Simulation summary

When Ca₂PtGaO₆ (P2₁/c, No. 14) is calculated with r2SCAN, the permittivity at 633 nm (ε1) is 4.4 and the permittivity at 633 nm (ε2) is 0.70.

We ran r2SCAN on MgPtZn₂ (I4/mmm, No. 139) and found that its permittivity at 633 nm (ε1) is 3.6 and its permittivity at 633 nm (ε2) is 22.

When NaGe₆As₆ (C2/m, No. 12) is calculated with r2SCAN, the permittivity at 633 nm (ε1) is 12 and the permittivity at 633 nm (ε2) is 5.0.

When Ag5Ga3 (Pmm2) is calculated with r2SCAN, the permittivity at 633 nm (ε1) is -24 and the permittivity at 633 nm (ε2) is 16.

When Hf₂TiNi₂ (P4/mbm, No. 127) is calculated with r2SCAN, the permittivity at 633 nm (ε1) is -3.7 and the permittivity at 633 nm (ε2) is 18.

When MgRhIn3 (Cmcm) is calculated with r2SCAN, the permittivity at 633 nm (ε1) is -12 and the permittivity at 633 nm (ε2) is 21.

When Sr₂AgAu₃Ge₄ (P4̄m2, No. 115) is calculated with r2SCAN, the permittivity at 633 nm (ε1) is -6.9 and the permittivity at 633 nm (ε2) is 9.8.

When SrPdBi₃ (Pmn2₁, No. 31) is calculated with r²SCAN+rVV10, the permittivity at 633 nm (ε1) is -2.0 and the permittivity at 633 nm (ε2) is 18.

We ran r2SCAN on Ti₈C₃N₃S₂ (P3̄m1, No. 164) and found that its permittivity at 633 nm (ε1) is -9.7 and its permittivity at 633 nm (ε2) is 16.

When Hf₅IrZn₄ (P4/mmm, No. 123) is calculated with r2SCAN, the permittivity at 633 nm (ε1) is 2.8 and the permittivity at 633 nm (ε2) is 27.

We ran r2SCAN on Pt3CuSn (C2/c) and found that its permittivity at 633 nm (ε1) is -5.9 and its permittivity at 633 nm (ε2) is 16.

We ran r2SCAN on SrPtAsO6 (P312) and found that its permittivity at 633 nm (ε1) is 3.1 and its permittivity at 633 nm (ε2) is 1.3.

When BaSc₂Sb₂ (I4/mmm, No. 139) is calculated with r²SCAN+rVV10, the permittivity at 633 nm (ε1) is 9.4 and the permittivity at 633 nm (ε2) is 9.2.

We ran r2SCAN on La₂Au₇Al₃ (P2/m, No. 10) and found that its permittivity at 633 nm (ε1) is -6.8 and its permittivity at 633 nm (ε2) is 13.

We ran r2SCAN on V₆FeAl (Pm3̄, No. 200) and found that its permittivity at 633 nm (ε1) is -9.3 and its permittivity at 633 nm (ε2) is 31.

When Ta₈N (P4₂/mnm, No. 136) is calculated with r2SCAN, the permittivity at 633 nm (ε1) is -0.30 and the permittivity at 633 nm (ε2) is 21.

We ran r2SCAN on Cu7S4 (Pnma) and found that its permittivity at 633 nm (ε1) is 9.7 and its permittivity at 633 nm (ε2) is 1.8.

We ran r2SCAN on Sc₂Pd₅Au (Pbam, No. 55) and found that its permittivity at 633 nm (ε1) is 23 and its permittivity at 633 nm (ε2) is 34.

We ran r2SCAN on Zr₃TaSi₂ (Fmm2, No. 42) and found that its permittivity at 633 nm (ε1) is 1.8 and its permittivity at 633 nm (ε2) is 23.

When ordered Sr₀.₇₅Ca₀.₂₅Au (Im3̄m, No. 229) is calculated with r2SCAN, the permittivity at 633 nm (ε1) is -4.6 and the permittivity at 633 nm (ε2) is 4.6.

When Ca₃Pt₂Si₄ (C2/m, No. 12) is calculated with r2SCAN, the permittivity at 633 nm (ε1) is 1.0 and the permittivity at 633 nm (ε2) is 13.

We ran r2SCAN on Ni3CuAl2 (Cmmm) and found that its permittivity at 633 nm (ε1) is -7.6 and its permittivity at 633 nm (ε2) is 16.

When Ir₂CuSi (Fm3̄m, No. 225) is calculated with r2SCAN, the permittivity at 633 nm (ε1) is 1.2 and the permittivity at 633 nm (ε2) is 18.

When CuAl (Cmcm, No. 63) is calculated with r2SCAN, the permittivity at 633 nm (ε1) is -8.5 and the permittivity at 633 nm (ε2) is 17.

We ran r2SCAN on CaPdAgSn (F-43m) and found that its permittivity at 633 nm (ε1) is -2.9 and its permittivity at 633 nm (ε2) is 26.

When V₆W₅Ru (Immm, No. 71) is calculated with r2SCAN, the permittivity at 633 nm (ε1) is -2.0 and the permittivity at 633 nm (ε2) is 28.

We ran r2SCAN on Ba6Au5 (Immm) and found that its permittivity at 633 nm (ε1) is -2.5 and its permittivity at 633 nm (ε2) is 5.5.

When Hf₃Pd₁₂Zn (P4/mmm, No. 123) is calculated with r2SCAN, the permittivity at 633 nm (ε1) is 27 and the permittivity at 633 nm (ε2) is 31.

When NbPt₆Cu₅ (Cmmm, No. 65) is calculated with r2SCAN, the permittivity at 633 nm (ε1) is -1.8 and the permittivity at 633 nm (ε2) is 30.

We ran r2SCAN on Zr₃GeP (Cmcm, No. 63) and found that its permittivity at 633 nm (ε1) is 1.0 and its permittivity at 633 nm (ε2) is 19.

When Pt₂AuZn₇ (P3m1, No. 156) is calculated with r2SCAN, the permittivity at 633 nm (ε1) is -20 and the permittivity at 633 nm (ε2) is 9.1.

When Hf6ZnGa (P4/mmm) is calculated with r2SCAN, the permittivity at 633 nm (ε1) is -3.0 and the permittivity at 633 nm (ε2) is 27.